## α-quartz SiO₂ (space group P3₂21), Mg–vacancy complex (MgSi–VO)
HSE results
remark: shallow levels aren't counted
lowest stable net charge: -2 e

## monoclinic HfO2 (space group P21/c), Mg on Hf's site next to Ti on Hf's site
HSE results
remark: Mg_Hf–Ti_Hf(-4) may not be converged; shallow levels aren't counted
lowest stable net charge: -4 e

## HfZrO4 (space group Pc), Zr vacancy, an ordered alloy
HSE results
remark: v_Zr can rearrange into a lower defect; shallow levels aren't counted
lowest stable net charge: -4 e

## h-BN (space group P6₃/mmc), C–H complex (C_{N}–Hᵢ)
HSE results
remark: C_N–H_i(-2) is lower with its parts further apart; shallow levels aren't counted
lowest stable net charge: -2 e

## β-Si₃N₄ (space group P6₃/m), vacancy–O complex (Va_{Si}–Oᵢ)
HSE results
remark: the host may rearrange around v_Si–O_i(-6); v_Si–O_i(-6) may not be converged; v_Si–O_i can rearrange into a lower defect; shallow levels aren't counted
lowest stable net charge: -6 e

## beta-Ga₂O₃ (space group C2/m), C–Hf complex (CO–HfGa)
HSE results
remark: shallow levels aren't counted
lowest stable net charge: -1 e

## α-Al2O3 (space group R-3c), C on O's site next to C on O's site
HSE results
remark: C_O–C_O(-4) may not be converged; a level of C_O–C_O may be missing; shallow levels aren't counted
lowest stable net charge: -4 e

## zircon-type HfSiO₄, N–N complex (NO–NO)
HSE results
remark: shallow levels aren't counted
lowest stable net charge: -2 e

## wurtzite AlN, Ge–Y complex (GeAl–YAl)
HSE results
remark: the host may rearrange around Ge_Al–Y_Al(-2); some electrons of Ge_Al–Y_Al(-2) may be the host's own; a lower state of Ge_Al–Y_Al(-2) may be missing; shallow levels aren't counted
lowest stable net charge: -2 e

## bixbyite In2O3 (space group Ia-3), C on O's site next to Hf on In's site
HSE results
remark: shallow levels aren't counted
lowest stable net charge: 0 e

## baddeleyite (ZrO₂), Nb–O complex (Nb_{Zr}–Oᵢ)
HSE results
remark: Nb_Zr–O_i(-3) is lower with its parts further apart; the host may rearrange around Nb_Zr–O_i(-3); shallow levels aren't counted
lowest stable net charge: -3 e

## zinc-blende CdTe (space group F-43m), P on Te's site next to a vacancy of Cd
HSE results
remark: P_Te–v_Cd can rearrange into a lower defect; shallow levels aren't counted
lowest stable net charge: -2 e